Computed values

At the DFT-r2SCAN level, CaCu3Sn4O12 [Im-3] shows a ΔEf of -1.66 eV per atom.
According to DFT-HSE06, a (1 0 1) slab of VGdO4 [I41/a, #88] (top layer Gd, then O, from the bulk band edges) has a conduction band minimum below the vacuum level of 2.29 eV.
According to r²SCAN with HSE06 band edges, La substituting for Ca in ZrCaSi2O7 [C2, #5] (remark: further charges may be stable) has a zero-phonon transition energy for hole capture by the q = 0 defect of 5.12 eV, a dFC (hole capture, initial charge state 0) of 1.20 eV, an avg. phonon energy (h⁺ capture at q = 0) of 81 meV, a S (Huang–Rhys, lower bound) for h⁺ capture at q = 0 of 14.9, a classical activation energy for non-radiative capture of a hole by the defect with charge 0 of 3.22 eV and an emission maximum assuming radiative hole capture by a center of charge 0 of 3.93 eV.
According to DFT-r2SCAN, the S-S pair (S_{As}–S_{As}) in ZB GaAs (remark: the host may rearrange around S_As–S_As(0)) has a metastable E(+/0) - E_VBM of 0.47 eV.
At the r²SCAN with HSE06 band edges level, Si substituting for Al in CaAl2O7B2 [R-3c, #167] shows an emission FWHM at 300 K for hole capture in charge state 0 of 1.17 eV.
At the DD-RSH-CAM level, a H interstitial defect in α-YSF [P4/nmm, #129] shows an E(+/0) - E_VBM of 2.75 eV and an E_CBM - E(+/0) of 0.02 eV.
According to DFT-HSE06, a Te interstitial in ZnCd4Te5 [R3m, #160] has an E(+/0) - E_VBM of 0.42 eV and an E_CBM - E(+/0) of 1.15 eV.
At the DFT-HSE06 level, F substituting for S in In2Ag2SeS3 [C2, #5] (site multiplicity 2, Wyckoff letter b, coordinates 0, 0.25, 0.5) shows an E(+/0) - E_VBM of 1.33 eV and an E_CBM - E(+/0) of 0.02 eV.